NbSn4Ti (#140); DFT (r2SCAN); states at the Fermi level: 0.65 per eV per atom
AuClTe2 (#63); r2SCAN+rVV10; states at the Fermi level: 0.057 per eV per atom
AuGe2Pd8 (#71); DFT (r2SCAN); states at the Fermi level: 0.40 per eV per atom
Bi2In9Zn (#123); DFT (r2SCAN); states at the Fermi level: 0.45 per eV per atom
Sc6Sn2CN (P4/mmm); DFT (r2SCAN); states at the Fermi level: 0.54 per eV per atom
O4Se3Yb4 (#12); DFT (r2SCAN); states at the Fermi level: 1.16 per eV per atom
Fe2Pd9Te (#123); DFT (r2SCAN); states at the Fermi level: 0.70 per eV per atom
Cu4Sn4Y3 (#71); DFT (r2SCAN); states at the Fermi level: 0.19 per eV per atom